crystal  symmetry  system  method  remark  result
IrRu2Fe6Ni3  Cmmm  -  DFT (PBE)  doubtful: it includes the strain energy of another functional's geometry  mixing energy relative to RuFe2Ni and IrFe2Ni in the P4/mmm structure 2.700 meV atom⁻¹
IrCoSi4  R-3m  (11-20) surface, 3.9 Å film  DFT (PBEsol)  -  work function φ 4.9 eV